Calculated properties

Formula	Symmetry	Case	Theory	Remark	Formation energy [eV]
orthorhombic Cs2 Pt3 S4	Fmmm	point defect V_S⁰, 36-atom simulation cell, with respect to the elemental phases	r²SCAN	-	2.54
monoclinic Br1 I2 Nb1 O1	C2	point defect V_I⁰ (site 1 of 2), 30-atom simulation cell, with respect to the elemental phases	optPBE-vdW	doubtful: it includes the strain energy of another functional's geometry	1.72
orthorhombic Al1 Ca2 Ga1	Cmcm	point defect H_i⁰, 32-atom simulation cell, with respect to the elemental phases	r2SCAN+D4	-	-0.45
V3SiC	Pnma	neutral C vacancy, 40-atom cell, from the pure elements	GGA-PBEsol	-	2.06
Ca9Sn3O2	P-3m1	neutral Ca vacancy (14-fold site), 28-atom cell, from the pure elements	GGA-PBEsol	-	1.83
rhombohedral Al2 Hf5 N3	R-3m	point defect V_Al⁰, 40-atom simulation cell, with respect to the elemental phases	GGA-PBEsol	-	3.46
monoclinic Ge1 Ni3 Si2	P2_1/m	point defect V_Ge⁰, 24-atom simulation cell, with respect to the elemental phases	TM	doubtful: it includes the strain energy of another functional's geometry	1.83
tetragonal Mo7 Ta1	P4/mmm	point defect V_Ta⁰, 32-atom simulation cell, Ta-rich chemical potentials	MS-B86bl	doubtful: it includes the strain energy of another functional's geometry	4.14
rhombohedral Hf3 N8 Y5	R-3m	point defect Hf_i⁰, 32-atom simulation cell, with respect to the elemental phases	PET-MAD-S 1.6 (machine-learned potential)	-	11.77
Zr6AuSn	Pm-3	neutral Sn-on-Au antisite, 32-atom cell, from the pure elements	GGA-PBEsol	-	0.04
orthorhombic Cd4 S4 Te1 Zn1	Imm2	point defect V_S⁰ (site 3 of 4), 30-atom simulation cell, with respect to the elemental phases	HSE	doubtful: it includes the strain energy of another functional's geometry	3.16
monoclinic Hf4 S2 Se5 Te1	Pm	point defect V_Se⁰ (site 2 of 5), 48-atom simulation cell, with respect to the elemental phases	rVV10	doubtful	3.29